Simulation summary

With harmonic transition-state theory on rev-vdW-DF2, we obtain for the reaction SiBr3N(CH3)2* → N(CH3)2* + SiBr3* on Si-terminated TiSi(210) (axes b < c < a) (remark: this method missed its lab check on barriers) a log10 k_fwd (s⁻¹) at 200 °C of 1.4, a log10 k_fwd (s⁻¹) at 300 °C of 3.3, a log10 k_fwd (s⁻¹) at 400 °C of 4.7, a log10 of the backward rate constant in site⁻¹ s⁻¹ at 300 °C and unit coverages of -7.2 and a log10 of the probability of reaction per surface impingement from the gas at 300 °C of -5.9.

Calculations on the reaction SiCl2I2* → SiClI2* + Cl* on Si-terminated PtSi(011) (axes b < a < c) with optB88-vdW//rev-vdW-DF2 (remark: not checked against measurements; a pose with a barely broken bond is lower; a bond is so stretched that an adsorbate may be little more than its pieces) yield an energy of reaction with all species adsorbed separately of -1.74 eV.

With r2SCAN+rVV10, we obtain for a single W adatom on bare ZrN(100) (remark: this method missed its lab check on barriers; the program warned about an electronic state) a lowest hopping diffusion barrier of 1.711 eV.

Calculations on the reaction CH2CHC(O)CCHC* → CHCHC(O)CCHC* + H* on Mo(110) with optB88-vdW//rev-vdW-DF2 (remark: the same calculation in rev-vdW-DF2 missed its lab check) yield an activation energy from the adsorbed reactant of 0.62 eV.

Calculations on an O atom (bonded to 2 Si at 1.59 to 1.67 Å with an angle of 139°; 3.5 Å from the defect's centre; 0.8 Å into the amorphous SiO2 from the Si/SiO2 interface at the channel's lower face) at a Si dangling bond (backed by three Si) (charge -1; 0.4 Å into the Si from the Si/SiO2 interface at the channel's lower face) in a stack of HfO₂ on SiO₂/Si(001) with PBEsol ΔSCF on HSE06 geometries (remark: atoms' shifts narrowly missed their lab check; one small model of the interface) yield an O 1s binding energy shift with respect to the same atom without the defect of -0.40 eV, an initial-state O 1s binding energy shift relative to the same atom in the defect-free structure of -0.38 eV and an O 1s ΔBE, final-state part (with defect minus without, same atom) of -0.02 eV.

Calculations on a freestanding anatase-phase (I41/amd) TiO₂ nanosheet with (112) faces and 6 cation layers (pristine surface) with r2SCAN+rVV10 (remark: not checked against measurements) yield a vertical distance from cation layer 1 to cation layer 2, counted from the surface and averaged over the upper and lower faces of 2.279 Å, a vertical distance from cation layer 2 to cation layer 3, counted from the surface and averaged over the upper and lower faces of 2.319 Å and a vertical distance from cation layer 3 to cation layer 4, counted from the surface and averaged over the upper and lower faces of 2.316 Å.

Calculations on AlMe3 adsorbed on Ge(100)-(2×1), with one OH and one H on each dimer, and every OH on the same side of the row (coverage 0.78 × 10¹⁴ cm⁻², molecular state) with ωB97M-V//r2SCAN+rVV10 (remark: not checked against measurements; at best metastable, as a reacted form is lower in r2SCAN+rVV10) yield an adsorption energy relative to ½ Al2Me6 of -1.07 eV.

With PBE0-D3(BJ)//ωB97X-D3(BJ), we obtain for the gas-phase dissociation ZnEt(iPr) → Zn(iPr) + C2H5 (remark: not checked against measurements) a bond cleavage energy at 0 K of 2.58 eV.

With r2SCAN+rVV10, we obtain for an isolated HfO₂(110) slab of 5 cation layers cleaved from the bulk polar orthorhombic Pmn21 phase (clean slab, indexed to a 3.4 × 5.1 × 3.8 Å bulk cell) (remark: not checked against measurements) an average bond length in cation layer 1 from the surface (averaged over both surfaces) of 2.114 Å, an average bond length in cation layer 2 from the surface (averaged over both surfaces) of 2.126 Å and an average bond length in cation layer 3 from the surface (averaged over both surfaces) of 2.129 Å.

Calculations on Pbca ZrO₂ doped with 6.25% Sn on the cation sublattice plus 3.12% uncompensated vacancies on the O sublattice (cell and ions relaxed to zero stress, single Zr₃₀Sn₂O₆₂ SQS cell) with LDA (remark: not checked against measurements) yield a relative energy (polar Pca2_1 phase = 0) of -9.9 meV per formula unit.

Calculations on an O atom (bonded to 2 In and 2 Zn; 3.84 Å from the defect) at interstitial H (charge +1; as a hydroxyl; nearest metals Zn at 2.3 Å, Zn at 2.4 Å, In at 2.4 Å, Zn at 2.4 Å and In at 2.8 Å) in amorphous In-Zn-O with In:Zn = 1:2 with HSE06 on r2SCAN geometries (remark: such values missed their lab check; a learned potential made the glass) yield a ¹⁷O NMR quadrupolar coupling parameter C_Q of 1.38 MHz.

Calculations on the band of the torsion of OH bonded to Si (the lower in wavenumber of 2 such; 2 modes per cell) at the reacting site after the step O-SiHCl2* + H2O → O-SiHCl(OH)* + HCl (earlier: SiHCl3 binds at O-H and loses Cl as HCl) on a-SiO₂ terminated by OH at an areal density of 4.1 nm⁻² (1.5 nm² supercell) with r2SCAN+rVV10 (remark: such values missed their lab check in r2SCAN+rVV10; one small patch, and a learned potential made the glass; the product may have lower forms; less sure, as it couples to atoms that were held) yield an intensity-weighted centroid of the harmonic frequencies of 584 cm^-1 and a harmonic wavenumber with deuterium substituted for hydrogen of 423 cm^-1.

Calculations on the reaction LaBr2* + F* + SiBr4(g) → LaBr3* + SiFBr3(g) at a top La atom (originally bonded to 9 F) on LaF3(0001) (1.33 nm² cell) with r2SCAN+rVV10 (remark: not checked against measurements) yield a reaction energy of ligand uptake of -0.72 eV.

Calculations on Zn-site In in O₄SnZn₂ (P4₁22, no. 91) (4a site, CN = 6 (O), d_avg = 2.13 Å) with HSE06 yield an In–O nearest-neighbour bond length for charge +1 of 2.10 Å and an off-centre displacement of the In atom at charge +1 of 0.01 Å.

With scalar-relativistic r2SCAN, we obtain for an isolated Mg⁰–Br⁰ atom pair (positive sign corresponds to δ+ on Br, lowest electronic state obtained) a μ at 2 Å separation of -1.76 D and a μ at 2.2 Å separation of -2.61 D.

Calculations on rutile TiO2 with 1 Sc for Ti and 1 Cl for O in 8 formula units (lowest arrangement found, stress-free, space group Cm, the ideal rutile cell's axes a ≤ b) with LDA (remark: the same calculation in PBEsol on the r2SCAN+rVV10 structure missed its lab check) yield an optical dielectric constant ε_opt (E ∥ a) of 6.58, a high-frequency dielectric constant along b of 6.51 and an ε_∞ along c of 7.43.

Calculations on interstitial W diffusion in Si₂Ta (P6₂22, no. 180) with r²SCAN yield a magnetic moment of W at the transition state of 0.0 μB, a saddle-point relaxation volume of 24.6 Å^3, a minimum W-Si distance at the transition state of 2.30 Å and a minimum W-Ta distance at the transition state of 2.56 Å.

With rev-vdW-DF2//PBE0-D3(BJ), we obtain for the gas-phase reaction CH3 → CH2 + H an enthalpy of reaction at 298 K of 464.7 kJ mol⁻¹.

With transition-state theory with Eckart tunneling on ωB97M-V//ωB97X-D3(BJ), we obtain for the gas-phase oxygen transfer MoO2(acac)2 + CO → MoO(acac)2 + CO2 (acac: acetylacetonate) (remark: this method missed its lab check on rates; spin-contaminated) a base-10 logarithm of the limiting high-pressure rate constant k_∞ in cm³ molecule⁻¹ s⁻¹ at 100 °C of -32.2, a base-10 logarithm of the limiting high-pressure rate constant k_∞ in cm³ molecule⁻¹ s⁻¹ at 200 °C of -28.4, a base-10 logarithm of the limiting high-pressure rate constant k_∞ in cm³ molecule⁻¹ s⁻¹ at 300 °C of -25.8 and a base-10 logarithm of the limiting high-pressure rate constant k_∞ in cm³ molecule⁻¹ s⁻¹ at 400 °C of -23.9.

With r2SCAN + spin-orbit coupling, we obtain for SrCdGe (Pnma) (r2SCAN structure, axes b < a < c) (remark: its Fermi surface is small, so slight doping could change this greatly) a Sharvin conductance per unit area through the (111) plane of 0.0442 ×10¹⁵ S/m².

With HSE06, we obtain for La-site Fe in hexagonal La₂O₃ (P-3m1, no. 164) (lowest-energy configuration for each charge state) (remark: not checked against measurements) a (+1/0) charge transition level above the VBM of 0.68 eV, a pressure coefficient of the (+1/0) charge transition level with respect to the valence band edge of -3 meV/GPa and a d[E_C − ε(+1/0)]/dP of 9 meV/GPa.

With r²SCAN, we obtain for Si-site Hg in β-N₄Si₃ (lowest-energy configuration for each charge state) (remark: the supercell may bias an open shell's anisotropy; not checked against measurements) an algebraically smallest eigenvalue of P_ij, the elastic dipole tensor, in the 0 charge state (positive if the crystal expands) of 17.3 eV, a median of the three elastic dipole tensor eigenvalues for the defect with charge 0 (positive when the crystal tends to expand) of 26.8 eV and a largest eigenvalue of the defect force-dipole tensor at charge 0 (positive when the defect expands the lattice) of 31.6 eV.

Calculations on wurtzite AlN with Mg on 8.33% of the cation sites and O on 8.33% of the anion sites (stress-free, one quasi-random Al44Mg4N44O4 cell, lowest unconstrained path found for polarization reversal in 48 formula units) with LDA (remark: not checked against measurements) yield a ferroelectric switching barrier of 81.8 meV per formula unit.

Calculations on the elementary step *NH₃ + *F → *NH₂ + *HF on the Si-terminated (011) surface of IrSi (b < a < c setting) with rev-vdW-DF2 (remark: this method missed its lab check; no saddle was found on the path; the top lies below the separated reactants or products) yield a ΔE_max of the proposed path vs. separately adsorbed reactants of 1.50 eV.

With ωB97M-V//r2SCAN+rVV10, we obtain for clean alpha-phase Al₂O₃(0001) substrate after WCl₅ adsorption (coverage 0.73 per nm², reacted: split into WCl4 (on Al and O) and Cl (on Al), 1 W-Cl bond opened) (remark: not checked against measurements; other products may be lower) a reactive adsorption energy from the gas (negative if exothermic) of -3.56 eV.

With r2SCAN-D4//ωB97X-D3(BJ), we obtain for the gas-phase dissociative ionization e⁻ + GeMe2F2 → GeMe2F⁺ + F + 2 e⁻ (remark: not checked against measurements) a thermodynamic threshold energy at 0 K of 12.75 eV.

Calculations on an adlayer of NiCp on Ni-terminated δ-Ni2Si(100) (axes b < a < c) (1.05 nm² cell) with r2SCAN+rVV10//rev-vdW-DF2 (remark: not checked against measurements; lies above a mixture of thinner and denser layers in rev-vdW-DF2) yield an adlayer formation energy per adsorbate at 2.9/nm², with bulk Ni, gaseous CH₄ and gaseous H₂ as reference states of 5.41 eV.

With scalar-relativistic r2SCAN, we obtain for an isolated Sc⁰–Cs⁰ atom pair (lowest-energy electronic state found) an energy of the HOMO with the atoms 1.2 Å apart of -3.96 eV, an energy of the HOMO with the atoms 1.3 Å apart of -3.34 eV, an energy of the HOMO with the atoms 1.4 Å apart of -3.23 eV, an energy of the HOMO with the atoms 1.5 Å apart of -2.81 eV, an energy of the HOMO with the atoms 1.6 Å apart of -2.69 eV and an energy of the HOMO with the atoms 1.8 Å apart of -2.78 eV.

With r2SCAN + a Boltzmann size-effect model, we obtain for Al₂CaZn₂ (I4/mmm, no. 139) ((111) surface orientation, in-plane transport direction orthogonal to [1-10], no grain boundaries, purely diffuse surface scattering) (remark: not checked against measurements; its bulk resistivity comes from a calculation that missed its lab check) a thin-film resistivity at 295 K and 5 nm thickness of 21.5 μΩ cm, a thin-film resistivity at 295 K and 10 nm thickness of 16.0 μΩ cm and a thin-film resistivity at 295 K and 20 nm thickness of 13.1 μΩ cm.

Calculations on layered hexagonal (held flat) GaN with Lu on 16.7% of the cation sites (stress-free, one quasi-random Ga40Lu8N48 cell) with PBEsol (remark: the same calculation in HSE06 missed its lab check) yield a calculated band-gap energy (counting any defect levels) of 1.1 eV.

Calculations on gaseous SF4 (name: sulfur tetrafluoride) with PBE0-D3(BJ)//ωB97X-D3(BJ) (remark: not checked against measurements) yield a first vertical ionization energy of 12.59 eV and a negative-ion vertical detachment energy of 4.15 eV.

With transition-state theory on optB88-vdW//r2SCAN+rVV10, we obtain for the reaction Mo(MeCp)(CO)2(NO) → Mo(MeCp)(CO)(NO)* + CO* (Mo(MeCp)(CO)2(NO) = dicarbonyl(methylcyclopentadienyl)(nitrosyl)molybdenum) at a full inhibitor layer of (dimethylamino)trimethylsilane (bound by SiMe3(NMe2) → SiC5H14N* + ½ H2; 2.0 per nm²) on bare W(110) (1.48 nm² cell, gas at 10 Pa) (remark: not checked against measurements; from a constrained structure, not a true saddle; other bonds change too; the inhibitors move aside, over an unknown barrier; the top may be a constrained point on the way into the layer; with estimated vibrations) a common logarithm of the net per-site reaction rate in s⁻¹ at 150 °C, competition from other reactions ignored of -3.0, a common logarithm of the net per-site reaction rate in s⁻¹ at 250 °C, competition from other reactions ignored of -2.8 and a common logarithm of the net per-site reaction rate in s⁻¹ at 350 °C, competition from other reactions ignored of -2.6.